[r2SCAN+rVV10] InGaZnO4 with an amorphous structure, reaction Zn-O + H2O → Zn-OH + H-O of one molecule with one Zn-O bond, at one 1.89 Å bond picked as typical, with the attacked Zn bonded to 4 O, and the leaving O to 2 Ga and 1 Zn at angles of 114° and 128° to the bond, in the product (remark: a learned potential made the glass; other bonds change too; the attacked bond doesn't fully break): QTAIM charge of the attacked Zn center = 1.33 e, Bader charge on the leaving O atom = -1.32 e, atoms-in-molecules (AIM) net charge of the molecule's oxygen = -1.30 e, Bader charge of the transferred hydrogen = 0.65 e